First-principles data

According to r2SCAN+rVV10, Zr3NiO [Cmcm] has a net magnetization of 0.00 μB per atom.
At the DFT (r2SCAN) level, SrMg3Ga [P2_1/m] shows a net magnetization of 0.00 μB per atom.
At the r2SCAN+rVV10 level, Ni2V4O9 [P-3c1] shows a net magnetization of 0.13 μB per atom.
According to r2SCAN+rVV10, Li2In2GeSe6 [Cc] has a net magnetization of 0.00 μB per atom.